Computed values

compound, space group, theory, mean Bader basin volume (Zr) [Å³], mean Bader basin volume (Co) [Å³], mean Bader basin volume (Ga) [Å³]
Zr3Co2Ga3, Cmcm, r2SCAN, 15.0, 16.6, 18.5